First-principles data

Within r2SCAN meta-GGA, VAg<sub>2</sub>RbO<sub>4</sub> (space group I-42m) is found to have a nearest-neighbour V–O distance of 1.73 Å, a nearest-neighbour Ag–O distance of 2.33 Å and a nearest-neighbour Rb–O distance of 2.91 Å.

Pt<sub>9</sub>Mn<sub>2</sub>Sc (space group P4/mmm) was studied in r2SCAN meta-GGA, where its Sc 3d orbital occupancy per atom equals 1.9, its occupied Sc 3d band centre relative to E<sub>F</sub> equals -3.20 eV, its Mn 3d orbital occupancy per atom equals 5.5, its occupied Mn 3d band centre relative to E<sub>F</sub> equals -2.90 eV, its Pt 5d orbital occupancy per atom equals 9.0 and its occupied Pt 5d band centre relative to E<sub>F</sub> equals -3.45 eV.

NiGeTeO<sub>6</sub> (space group P-31c) was studied in r2SCAN+U, where its CBM effective mass equals 0.35 m_e.

GaPtTi<sub>2</sub> (space group P4/mmm) was studied in r2SCAN meta-GGA, where its interband contribution to ε<sub>2</sub> at 3 eV equals 14 and its interband contribution to ε<sub>2</sub> at 5 eV equals 11.

Within r2SCAN+rVV10 shifted to the HSE06 gap, Mg<sub>2</sub>SrAs<sub>2</sub> (space group P-3m1) is found to have a RI (long-wavelength limit) of 2.76, an electronic dielectric constant of 7.62, a refractive index n (λ = 589 nm) of 3.13, a long-wavelength birefringence of 0.041, a birefringence at 589 nm of 0.065 and a direct absorption onset at α = 1 μm⁻¹ of 2.43 eV.

Within r2SCAN meta-GGA, IrB<sub>3</sub> (space group P6<sub>3</sub>/mmc) is found to have a formation energy per atom of -0.02 eV/atom.

Within r2SCAN meta-GGA, Ir2Zn2B (space group Cmcm) is found to have a modulus of rigidity of 83.6 GPa, an elastic modulus (E) of 222 GPa, a Poisson's ratio of 0.33, a crystal density of 13.8 g/cm^3, a hydrostatic bulk modulus of 216 GPa and a universal anisotropy factor A<sub>U</sub> of 0.80.

Al<sub>4</sub>Zn<sub>3</sub>Ag<sub>2</sub> (space group P3m1) was studied in r2SCAN meta-GGA, where its lightness in the CIE L*a*b* color space equals 96, its CIELAB a* equals 0.00, its b* coordinate in CIELAB colour space equals 0.00 and its CIELAB chroma equals 0.00.

Pd<sub>8</sub>Ti<sub>2</sub>Sc (space group C2/m) was studied in r2SCAN meta-GGA, where its interband contribution to ε<sub>2</sub> at 3 eV equals 21 and its interband contribution to ε<sub>2</sub> at 5 eV equals 7.4.

Sn<sub>3</sub>Pd<sub>2</sub>Sr<sub>2</sub> (space group C2/m) was studied in r2SCAN meta-GGA, where its unscreened plasma energy of the conduction electrons equals 3.86 eV, its smallest eigenvalue of the unscreened plasma frequency tensor equals 3.67 eV, its lowest plasmon energy equals 11.90 eV, its localised surface plasmon Q factor (−ε<sub>1</sub>/ε<sub>2</sub>) for 633 nm light equals 0.12, its solar-weighted absorptance of an optically thick sample equals 43 % and its visible light transmittance of a 10 nm film equals 28 %.

RhBaO<sub>2</sub> (space group Cmcm) was studied in r2SCAN meta-GGA, where its size of the O NMR quadrupolar coupling C<sub>Q</sub> equals 5.00 MHz and its highest zero-field quadrupole resonance frequency of the O nuclei equals 1.49 MHz.

Within r2SCAN+rVV10, Rb2LiHgBr5 (space group Cmc21) is found to have a ΔE<sub>hull</sub> of 16 meV per atom, a cohesive energy of 2.73 eV/atom, a crystal density of 4.50 g/cm^3 and a ΔE<sub>f</sub> with SOC of -1.452 eV/atom.

Within r2SCAN+U, Cu2MoO12Sr4W (space group No. 83) is found to have a volume of 12.4 Å³ per atom.

BiGa<sub>2</sub>Mg<sub>4</sub> (space group I-4m2) was studied in r2SCAN meta-GGA, where its EFG V<sub>zz</sub> (Mg) equals 1.13 ×10²¹ V/m², its Mg quadrupolar asymmetry parameter η<sub>Q</sub> equals 0.26, its size of the Mg NMR quadrupolar coupling C<sub>Q</sub> equals 5.44 MHz, its highest zero-field quadrupole resonance frequency of the Mg nuclei equals 1.61 MHz, its EFG V<sub>zz</sub> (Bi) equals -31.8 ×10²¹ V/m² and its Bi quadrupolar asymmetry parameter η<sub>Q</sub> equals 0.47.

Co<sub>8</sub>MgSc<sub>3</sub> (space group R3m) was studied in r2SCAN meta-GGA, where its Sc 3d partial density of states at the Fermi level per eV per Sc atom equals 0.47 and its Co 3d partial density of states at the Fermi level per eV per Co atom equals 1.23.

Within r2SCAN meta-GGA, Mn2Pd5As (space group Pbam) is found to have a worst-axis ρ<sub>0λ</sub> of 27.3 ×10⁻¹⁶ Ω m².

Al<sub>7</sub>AgLa<sub>2</sub> (space group P4mm) was studied in r2SCAN meta-GGA, where its single-crystal elastic constant C11 equals 124 GPa, its single-crystal elastic constant C12 equals 44.5 GPa, its single-crystal elastic constant C13 equals 57.1 GPa, its single-crystal elastic constant C33 equals 134 GPa, its single-crystal elastic constant C44 equals 53.9 GPa and its single-crystal elastic constant C66 equals 50.8 GPa.

Co<sub>5</sub>Cr (space group Cm) was studied in r2SCAN meta-GGA, where its saturation magnetisation μ_0M_s equals 0.98 T and its spin polarisation at the Fermi level equals -39 %.

Within r2SCAN meta-GGA, In<sub>4</sub>Au<sub>3</sub>Ba<sub>2</sub>Ge (space group P-4m2) is found to have an interband contribution to ε<sub>2</sub> at 0.5 eV of 96, an interband contribution to ε<sub>2</sub> at 0.75 eV of 63, an interband contribution to ε<sub>2</sub> at 1 eV of 38, an interband contribution to ε<sub>2</sub> at 1.25 eV of 26, an interband contribution to ε<sub>2</sub> at 1.5 eV of 22 and an interband contribution to ε<sub>2</sub> at 2 eV of 16.

Within r2SCAN+rVV10 shifted to the HSE06 gap, K2SeI2Br4 (space group I4/m) is found to have a RI (long-wavelength limit) of 2.46, an electronic dielectric constant of 6.07, a refractive index n (λ = 589 nm) of 2.93, a long-wavelength birefringence of 0.320, a birefringence at 589 nm of 0.742 and a direct absorption onset at α = 1 μm⁻¹ of 2.44 eV.

Within r2SCAN+U, elpasolite ULiCs<sub>2</sub>Cl<sub>6</sub> is found to have a ⟨q<sub>Bader</sub>⟩(Cs) of 0.89 e, a ⟨q<sub>Bader</sub>⟩(Li) of 0.92 e, a ⟨q<sub>Bader</sub>⟩(U) of 2.10 e and a ⟨q<sub>Bader</sub>⟩(Cl) of -0.80 e.

Within r2SCAN+U shifted to the HSE06 gap, AlNi<sub>2</sub>YSr<sub>2</sub>O<sub>7</sub> (space group Ima2) is found to have a RI (long-wavelength limit) of 1.91, an electronic dielectric constant of 3.65, a refractive index n (λ = 589 nm) of 1.95, a long-wavelength birefringence of 0.047, a birefringence at 589 nm of 0.057 and a V-number of 30.

Within r2SCAN meta-GGA, LaAgW2O8 (space group C2/m) is found to have an EFG V<sub>zz</sub> (Ag) of -8.20 ×10²¹ V/m², an Ag quadrupolar asymmetry parameter η<sub>Q</sub> of 0.22, an EFG V<sub>zz</sub> (La) of -7.73 ×10²¹ V/m², a La quadrupolar asymmetry parameter η<sub>Q</sub> of 0.11, a size of the La NMR quadrupolar coupling C<sub>Q</sub> of 38.5 MHz and a highest zero-field quadrupole resonance frequency of the La nuclei of 8.24 MHz.

Within r2SCAN meta-GGA, Ga<sub>2</sub>RuZr (space group P2<sub>1</sub>/m) is found to have a real part of the relative permittivity at 633 nm of 3.9 and an imaginary part of the dielectric constant at a wavelength of 633 nm of 21.

Within r2SCAN meta-GGA, CuPtZr<sub>2</sub> (space group P2<sub>1</sub>/m) is found to have a Fermi-level density of states g(E<sub>F</sub>) in the presence of SOC of 0.68 per eV per atom and a spin-orbit-corrected cohesive energy E<sub>coh</sub> of 5.74 eV/atom.

NiY<sub>2</sub>As (space group Amm2) was studied in r2SCAN meta-GGA, where its ⟨q<sub>Bader</sub>⟩(Y) equals 1.61 e, its ⟨q<sub>Bader</sub>⟩(Ni) equals -1.46 e and its ⟨q<sub>Bader</sub>⟩(As) equals -1.76 e.

Within r2SCAN+rVV10, BiSr<sub>2</sub>Te (space group Cmcm) is found to have a density of states at the Fermi level of 0.47 per eV per atom.

CsN<sub>2</sub>H<sub>5</sub> (space group Pnma) was studied in r2SCAN shifted to the HSE06 gap, where its a-axis refractive index at 589 nm equals 1.64, its refractive index at 589 nm for light polarized along b equals 1.70 and its real part of the refractive index for E ∥ c at 589 nm equals 1.65.

Pd<sub>2</sub>Mg<sub>2</sub>CaAs<sub>2</sub> (space group R-3m) was studied in r2SCAN meta-GGA, where its Pd 4d orbital occupancy per atom equals 9.5, its occupied Pd 4d band centre relative to E<sub>F</sub> equals -3.31 eV, its As 4s orbital occupancy per atom equals 1.7, its occupied As 4s band centre relative to E<sub>F</sub> equals -11.62 eV, its As 4p orbital occupancy per atom equals 4.4 and its occupied As 4p band centre relative to E<sub>F</sub> equals -3.61 eV.

Within r2SCAN meta-GGA, Mg16ZnAl12 (space group I-43m) is found to have an interband contribution to ε<sub>2</sub> at 3 eV of 6.8 and an interband contribution to ε<sub>2</sub> at 5 eV of 1.2.

Within r2SCAN meta-GGA, InRh<sub>5</sub>Ti<sub>4</sub> (space group P4/mmm) is found to have an In 5p orbital occupancy per atom of 2.2 and an occupied In 5p band centre relative to E<sub>F</sub> of -4.09 eV.

Within HSE06 hybrid DFT, gamma-FeO(OH) (space group Cmc21) is found to have a calculated E<sub>gap</sub> of 3.26 eV.